Calculated properties

| Formula | Symmetry | System | Theory | Formation energy [eV] |
|---|---|---|---|---|
| ZnMnTeO6 | P312 | neutral O vacancy, O-rich | DFT-r2SCAN | 2.87 |
| Al₁₀MgO₂₀Zn₄ | No. 160 | neutral O vacancy (VO), O-rich | DFT-r2SCAN | 5.46 |
| RhSc₄Sn₄ | No. 12 | neutral Sn vacancy (VSn), Sn-rich | DFT-r2SCAN | 1.23 |
| CuPt₂Se₆ | No. 162 | neutral Se vacancy (VSe), Se-rich | r2SCAN+D4 | 1.51 |